DFT results

At the r2SCAN meta-GGA level, Ti3NbSi8 [Amm2] (remark: doubtful: it includes the strain energy of another functional's geometry) shows an energy of formation of -0.5 eV/atom.
According to r2SCAN+rVV10, a selenium dopant on a phosphorus site (Se_P) (site 2 of 2) in orthorhombic B₅P₃As₂ [Imm2] (site fraction 1/9) has a computed widest gap near the Fermi level of 1.082 eV and a computed gap between filled and empty levels of 0.000 eV.
At the DFT (PBE) level, a neutral nitrogen-site vacancy (V_N) (site 8 of 8) in monoclinic ordered Ge₀.₅Si₂.₅N₄ [Pm] (28 atoms per supercell) shows a computed widest gap near the Fermi level of 1.165 eV and a computed gap between filled and empty levels of 0.000 eV.
According to DFT (PBEsol), the (010) monoclinic SnGe₂N₄ surface [P2₁/m] (8.1 Å thin film) has an ionization energy of 5.8 eV.